[G0W0@ωB97X-D3(BJ)//ωB97X-D3(BJ)] gaseous Si(O)MeCl, name: chloro(methyl)oxosilicon (remark: not checked against measurements): binding energy of occupied level 9 counted down from the HOMO, degenerate levels counted once = 24.0 eV, binding energy of occupied level 10 counted down from the HOMO, degenerate levels counted once = 26.2 eV, binding energy of occupied level 11 counted down from the HOMO, degenerate levels counted once = 28.6 eV